Simulation summary

cluster of 6 Cu atoms on Ru(0001) precovered with 0.25 ML of O at hcp sites in a (2×2) pattern, putative global minimum, unreacted with the surface by r²SCAN+rVV10 (remark: this method missed its lab check; rests on an intact structure that is metastable against reacting with the surface; the slab's magnetism may be an artefact) -> cluster binding energy per atom vs. separated adatoms on the surface (positive = bound) 0.45 eV, energy required to detach a single atom from the cluster onto the bare surface as an isolated adatom 0.66 eV, formation energy per metal atom (reference: bulk metal) 0.53 eV, E_bind per atom, free-atom reference (positive = stable) 3.61 eV, fragmentation energy into adsorbed clusters of 4 and 2 atoms 0.74 eV, fragmentation energy into adsorbed clusters of 3 and 3 atoms 0.43 eV
W_4 cluster on clean Si-Co-Si-trilayer-terminated CoSi₂(111), putative global minimum, unreacted with the surface by r²SCAN+rVV10 (remark: this method missed its lab check; rests on an intact structure that is metastable against reacting with the surface; the flat form isn't level) -> cluster binding energy per atom vs. separated adatoms on the surface (positive = bound) -0.73 eV, energy required to detach a single atom from the cluster onto the bare surface as an isolated adatom -0.11 eV, formation energy per metal atom (reference: bulk metal) 1.35 eV, E_bind per atom, free-atom reference (positive = stable) 7.00 eV, fragmentation energy into adsorbed clusters of 2 and 2 atoms 1.77 eV